Compound, Symmetry, System, Theory, Remark, Result
N at a subsurface interstitial site of Si-terminated NbSi2(10-12), -, "1.0 N atoms/nm², most stable site 2.15 to 4.3 Å deep", rev-vdW-DF2, -, "smallest of the three nitrogen vibration frequencies in the rigid-lattice approximation 380 cm^-1; N vibrational frequency (second highest of three modes, frozen lattice) 647 cm^-1; highest of the three vibrational frequencies of N (host atoms fixed) 755 cm^-1"
Hf(NH)F(ads) → HfNF(ads) + H(ads) on HfN(100) with mixed Hf/N termination, -, -, r2SCAN+rVV10//rev-vdW-DF2, "the same calculation in rev-vdW-DF2 missed its lab check; the barrier may be too low, as DFT didn't follow the whole path", transition-state energy relative to the adsorbed reactant 1.20 eV
rock salt Al0.75Sc0.25N with Mg on 2.08% of the cation sites and Si on 2.08% of the cation sites, -, "stress-free, one quasi-random Al34Sc12SiMgN48 cell", DFT (PBEsol), not checked against measurements, a 4.173 Å
Pd2Si, P-62m, "Be on Pd's site, the lowest of the inequivalent sites", r2SCAN meta-GGA, -, QTAIM atomic charge q(Be) 1.53 e; local magnetic moment on Be 0 μB; Ω_rel -2.1 Å^3; nearest Be–Si separation 2.47 Å; nearest Be–Pd separation 2.57 Å
single-layer TiOI2 with the NbOI2-type structure, -, "in a form with no polar shift, on its own relaxed lattice", r2SCAN+rVV10, not checked against measurements, ΔE relative to the polar phase 80.58 meV per 8-atom cell
HfZrO4 (HZO), #7, "aluminum–titanium defect pair (AlZr–TiHf), polar orthorhombic phase, Hf and Zr in alternate (001) planes, charge -2, spin 1/2, about C1 symmetry, nucleus: Al with 6 O at 1.91 to 2.12 Å, part of the defect, 4.11 Å from the atom with the most spin", r2SCAN on HSE06 geometries, the isotropic part lacks core polarization, isotropic hyperfine parameter a for ²⁷Al 0.42 MHz; ²⁷Al anisotropic hyperfine constant b (A∥ = a + 2b) 0.28 MHz
V_Ge near the SiO2/Si0.5Ge0.5(001) interface with Si0.5Ge0.5 coherently strained to Si, -, "6.2 Å into the Si0.5Ge0.5 from interface 2, at a site bonded to 2 Ge + 2 Si", TASK, one site in one model; one charge is only metastable; not converged with the cell's size; the same calculation in HSE06 missed its lab check, "E(+1/0) − EV, with EV of Si0.5Ge0.5 -0.47 eV"
the reaction CH3OH* + I* → CH3O* + HI* on Mo(111), -, -, RPBE//rev-vdW-DF2, the top lies below the separated reactants or products, ΔE‡ from the separately adsorbed reactants 1.35 eV